Computed values

We ran r2SCAN+rVV10 on AlN(10-10) [P6_3mc] with an YH2(111) [Fm-3m] overlayer (remark: this method failed a lab check: work of separation) and found that its work of separation is 1.61 J/m².
When Pt2Si(100) [I4/mmm]/Ba2PbO4(001) [I4/mmm] is calculated with r2SCAN+rVV10 with HSE06 band edges (remark: this method failed a lab check: a barrier's change between two metals on one substrate), the electron barrier is 0.0234 eV and the hole barrier is 2.39 eV.
When the HgCdTe (Hg content 25%)–CdTe heterointerface, strained to CdTe (001) is calculated with HSE06 with spin–orbit coupling, the electron barrier from the first layer into the second is 0.325 eV, the hole barrier from the first layer into the second is 0.136 eV, the theoretical first layer's gap is 0.805 eV and the theoretical second layer's gap is 1.27 eV.
When TiIr5Si in P4/mmm is calculated with r2SCAN meta-GGA, the density is 16.94 g/cm³, the energy above competing phases is 90 meV/atom, the cohesive energy is 7.00 eV/atom and the states at Fermi level is 0.58 per eV per atom.